Calculated properties

Calculations on the recoil ejection of Al2Cl6 from the surface of Cl-modified Al(111) (14.5 Cl nm⁻² added to the bare surface) (kick along the outward normal to the group Al2Cl6 as a whole, which has 1 Al-Cl bond to the surface and whose Al lies 1.21 Å below the highest atom, 0.83 nm² cell at 0 K, one trajectory after a recoil of 4.544 eV, the departing fragment being the kicked atoms with any ligands that hung on them, less any that have broken away) with r2SCAN molecular dynamics (remark: the fragment may still share charge with the slab where its flight was stopped) yield an E_kin,n of the outgoing fragment at 268.88 fs of 1.63 eV, an E_kin,n of the outgoing fragment at 315.63 fs of 1.39 eV and an E_kin,n of the outgoing fragment at 366.27 fs of 1.24 eV. Calculations on the recoil ejection of HfF from the surface of initially bare amorphous HfO2, then modified (O replaced by 2 F: 10.0 per nm²) (kick along the outward normal to the group HfF as a whole with ligands that it shared with its neighbours, which has 3 Hf-O, 2 Hf-F and 1 F-Hf bonds to the surface and whose Hf lies 3.39 Å below the highest atom, 1.19 nm² cell at 0 K, one trajectory after a recoil of 18.36 eV, the departing fragment being the kicked atoms with any ligands that hung on them, less any that have broken away) with r2SCAN molecular dynamics (remark: may be off, as the trajectory didn't conserve energy well; a learned potential made the glass) yield an E_kin,n of the outgoing fragment at 13.82 fs of 16.14 eV, an E_kin,n of the outgoing fragment at 25.42 fs of 12.93 eV, an E_kin,n of the outgoing fragment at 41.31 fs of 9.14 eV, an E_kin,n of the outgoing fragment at 60.59 fs of 6.52 eV, an E_kin,n of the outgoing fragment at 80.94 fs of 5.97 eV and an E_kin,n of the outgoing fragment at 102.47 fs of 4.18 eV. With r2SCAN molecular dynamics, we obtain for the recoil ejection of AlF from the surface of bare α-Al₂O₃(0001) treated so that O is replaced by 2 F (5.1 per nm²) (outward normal recoil of the entire AlF group, E = 7.644 eV (2 Al-O + 2 Al-F bonds to the substrate, Al depth 1.15 Å from the topmost atom), 1.37 nm² lateral cell, 0 K, 1 trajectory, ejected fragment = kicked atoms + ligands carried along − any that split off) (remark: may be off, as the trajectory didn't conserve energy well) an E_kin,n of the outgoing fragment at 9.29 fs of 6.17 eV, an E_kin,n of the outgoing fragment at 21.17 fs of 3.64 eV, an E_kin,n of the outgoing fragment at 35.74 fs of 1.58 eV, an E_kin,n of the outgoing fragment at 63.8 fs of 0.67 eV, an E_kin,n of the outgoing fragment at 102.75 fs of 0.25 eV and an E_kin,n of the outgoing fragment at 141.75 fs of 0.13 eV.